Computed values

RPBE + harmonic transition-state theory on rescaled r²SCAN geometries and vibrations run on ZrSi2 (Cmcm, no. 63), interstitial carbon (C_{i}) diffusion, along [001], the fastest diffusion direction, p(CH4) = p(H2) = 1 bar, assuming a dilute solution and no compound formation (remark: not checked against measurements; the barrier within one plane is at rougher settings; one hop wasn't confirmed by a DFT saddle, so a barrier may be higher) finished: log10 of the permeability in atoms/(m s) (100 °C) = -36.3, log10 of the permeability in atoms/(m s) (400 °C) = -7.8, log10 of the permeability in atoms/(m s) (800 °C) = 5.6
PBEsol ΔSCF on r²SCAN geometries run on monoclinic HfO2 (P2_1/c, no. 14), complex formed by a substitutional indium impurity at the hafnium site and a substitutional indium impurity at the hafnium site, charge 0, atom: O with 1 O at 1.50 Å, 1 In at 2.16 Å and 1 Hf at 2.22 Å, 2.2 Å from the defect (remark: such values missed their lab check; less sure, as charge may have moved towards the hole) finished: core-level O 1s binding-energy shift (relative to the same site in the perfect crystal) = 2.16 eV, core-level O 1s binding-energy shift (relative to the mean over O's sites in the perfect crystal) = 1.92 eV
r²SCAN on HSE06 geometries run on beta-Ga2O3, interstitial carbon atom, charge +1, spin 1/2, about C1 symmetry, nucleus: Ga with 6 O at 1.92 to 2.07 Å, 2.68 Å from the atom with the most spin (remark: this charge is never the stable one; the isotropic part lacks core polarization; in a test radical the isotropic part was over 25% off the all-electron value) finished: isotropic ⁶⁹Ga hyperfine coupling a = 223 MHz, axial ⁶⁹Ga hyperfine coupling b (A∥ = a + 2b) = 5.77 MHz
harmonic transition-state theory on rev-vdW-DF2 run on RhCl(CO)2* + O* -> RhCl(CO)* + CO2* on Rh (100) (remark: this method missed its lab check on barriers; the saddle is only one stage's, and another may be higher; a lower path, on which other bonds change too, may exist; DFT didn't follow the whole path) finished: log10 of the forward rate constant in s⁻¹ (200 °C, per site at unit coverages) = -1.1, log10 of the forward rate constant in s⁻¹ (300 °C, per site at unit coverages) = 1.4, log10 of the forward rate constant in s⁻¹ (400 °C, per site at unit coverages) = 3.1, log10 of the backward rate constant in s⁻¹ (300 °C, per site at unit coverages) = 5.6
ωB97M-V//ωB97X-D3(BJ) run on gas-phase dissociation MnEt(CO)5 → Mn(CO)5 + C2H5 (remark: not checked against measurements) finished: bond dissociation energy at 0 K = 1.82 eV
ωB97M-V/SMD//B3LYP-D4 run on the aqueous cleavage of the Si-Si bond of SiH-Si at a corner of a ten-atom cage cut from silicon and capped with H, as on a (111) face (a cluster model of silicon) by OH⁻ with N(CH3)4⁺, 3 further explicit waters, etchant at 1 mol/L, its parts already together, associative path (remark: this method missed its lab check) finished: Gibbs energy of the reactant complex relative to the separated reactants (25 °C) = 25.6 kJ/mol, Gibbs energy of the first transition state relative to the separated reactants (Si-O forms, 25 °C) = 49.8 kJ/mol, Gibbs energy of the first intermediate relative to the separated reactants (adduct, 25 °C) = 20.3 kJ/mol, Gibbs energy of the second intermediate relative to the separated reactants (with the bond broken and a new group on the center, 25 °C) = 21.8 kJ/mol, Gibbs energy of the third transition state relative to the separated reactants (H transfer, 25 °C) = 45.4 kJ/mol, Gibbs energy of the product complex relative to the separated reactants (25 °C) = -48.8 kJ/mol
LAK on r²SCAN geometries run on a-In-Ga-O (cation ratio In:Ga = 1:5), Ga atom (bonded to 4 O; 3.56 Å from the defect) at interstitial H (charge +1; as a hydroxyl; nearest metals Ga at 2.4 Å, Ga at 2.5 Å, Ga at 2.6 Å, Ga at 2.8 Å and Ga at 3.1 Å) (remark: such values missed their lab check; a learned potential made the glass; includes a lasting rearrangement of the glass) finished: quadrupole coupling C_Q of ⁷¹Ga = 14.9 MHz
ωB97X-D3(BJ) run on gas-phase reaction Ir[MeC(NMe)2](CO)2 + Cl → Ir(CH3NC(CH3)NCH2)(CO)2 + HCl, Me-amd: N,N'-dimethylacetamidinate finished: reaction entropy at 298 K and 1 bar = 7.4 J/(mol K), zero-point contribution to the reaction enthalpy = -14.0 kJ/mol
r²SCAN ΔSCF on HSE06 geometries run on 4H-SiC with a nitrided SiO2 dielectric on its polar faces, C atom (bonded to 1 H at 1.11 Å and 3 Si at 1.88 to 1.91 Å; bonded to the added H; 0.6 Å into the 4H-SiC from the interface at the Si face (0001) of 4H-SiC) at Al on Si's site with added H (charge 0; 1.5 Å into the 4H-SiC from the interface at the Si face (0001) of 4H-SiC) in a stack (remark: atoms' shifts narrowly missed their lab check; one small model of the interface) finished: core-level C 1s binding-energy shift (relative to the mean line inside the 4H-SiC without the defect) = 0.71 eV
RPBE run on single Pd adatom on the Al(111) surface, no chemical reaction with the support (remark: the same calculation in r2SCAN+rVV10 missed its lab check) finished: binding energy against the free atom (positive if bound) = 3.71 eV
optB88-vdW//rev-vdW-DF2 run on Al(CH3)2 adsorbed on Al-terminated θ-CuAl2(001) precovered with 2.2 dmap per nm², 1.83 nm² cell, dmap: 1-dimethylamino-2-propoxide (remark: the same calculation in rev-vdW-DF2 missed its lab check on clean surfaces; the surface itself rearranges; the clean surface's cell may differ in width) finished: change in adsorption energy from the clean surface (positive if weaker) = -0.09 eV
r2SCAN meta-GGA run on interstitial H in amorphous In-Si oxide (In:Si = 14:1) (remark: a learned potential made the glass; probably too shallow; leaves out levels buried in the valence band) finished: standard deviation over sites of the filled Kohn-Sham level of H (charge -1) = 0.16 eV
LC-ωPBE-D3(BJ)/SMD//B3LYP-D4 with no outer waters run on aqueous conversion of [Ir(C3H2O4)(H2O)4]⁺ (octahedral, singlet, ligand bound by 2 carboxyl O) to [Ir(C3H3O4)(OH)(H2O)4]⁺ (octahedral, singlet, ligand bound by 1 carboxyl O, protonated at carboxyl O), balanced by liquid water; ligand, in any protonation state: malonate (remark: not checked against measurements) finished: standard Gibbs energy change at 25 °C = 34.7 kJ/mol
r2SCAN meta-GGA run on substitutional Sn on the Mo site in amorphous MoN, arithmetic mean over sites (remark: not checked against measurements; a learned potential made the glass; sites were chosen for an easy hop of the host's atom) finished: binding energy to a neighbouring Mo vacancy (positive if they attract) = 0.86 eV
r2SCAN meta-GGA run on CaO (Fm-3m), in shear on (001) along [110], other stresses relaxed finished: true shear stress (at 21% shear strain) = 12.8 GPa, true shear stress (at 24.5% shear strain) = 13.5 GPa, true shear stress (at 28% shear strain) = 13.6 GPa, true shear stress (at 31.5% shear strain) = 13.3 GPa
rev-vdW-DF2 run on bare Ir(111), ordered monolayer of the alkyne C8H6 (R-C≡CH → RCC* + ½ H2, R = phenyl) (remark: this kind of calculation missed its lab check) finished: packing density with the lowest energy per molecule (out of 3.93, 4.49 and 5.24) = 3.93 molecules/nm²